When a freestanding sheet of NbW2Mo2S10 is calculated with r²SCAN, the calculated widest gap near the Fermi level is 1.609 eV and the calculated gap between filled and empty levels is 0.000 eV.

We ran GGA-PBEsol on TiSi2C3 (Imm2) and found that its calculated smallest direct gap is 0.928 eV.